Calculated properties

With HSE06 on r2SCAN geometries, we obtain for F substituting for C at an a-type threading edge dislocation (TED) in SiC in P6<sub>3</sub>mc, hexagonal (4H crystal, dislocation running along [0001], b = 1/3⟨11-20⟩, plane of glide (1-100), energetically preferred core of those found, line coverage of one defect per 10.1 Å) (remark: not checked against measurements) a stable q (core site, E<sub>F</sub> − E<sub>V</sub> = E<sub>g</sub>/2) of 0.00 e, a stable q (bulk site, E<sub>F</sub> − E<sub>V</sub> = E<sub>g</sub>/2) of 1 e, a (+1/0) transition level above the bulk valence band maximum for the defect at the dislocation core of 1.23 eV, a charge transition level ε(+3/+1) in the bulk, relative to the VBM of 1.11 eV, a charge transition level ε(+1/0) in the bulk, relative to the VBM of 2.90 eV and a charge transition level ε(0/-1) in the bulk, relative to the VBM of 2.96 eV.

Calculations on Pd on Si's site at the 90° Shockley partial in Si in Fd-3m (Burgers vector 1/6⟨112⟩, line along ⟨110⟩, glide plane (111), core structure: glide set, with the double-period reconstruction, one defect per 15.4 Å of line) with HSE06 on r2SCAN geometries (remark: not checked against measurements) yield a stable q (core site, E<sub>F</sub> − E<sub>V</sub> = E<sub>g</sub>/2) of 0.00 e, a stable q (bulk site, E<sub>F</sub> − E<sub>V</sub> = E<sub>g</sub>/2) of 0.00 e, a (0/-1) transition level above the bulk valence band maximum for the defect at the dislocation core of 0.82 eV, a (-1/-2) transition level above the bulk valence band maximum for the defect at the dislocation core of 0.93 eV, a charge transition level ε(+2/+1) in the bulk, relative to the VBM of 0.07 eV and a charge transition level ε(+1/0) in the bulk, relative to the VBM of 0.36 eV.